compound, space group, case, functional, result
MoSSe, Cm, +1.5% biaxial strain in the (100) plane, GW (G0W0 from r²SCAN), calculated E_g (direct) 1.778 eV
SrMn₂NAs, #63, -, r²SCAN50, calculated E_g (direct) 4.239 eV; highest spin moment of any atom 4.229 Bohr magnetons
KLiCdTe₂, #119, with the lattice vectors of KLiMgTe₂, N12-SX, calculated E_g (direct) 2.270 eV
KCdIrH₆, #216, -, DSH, calculated E_g (direct) 5.366 eV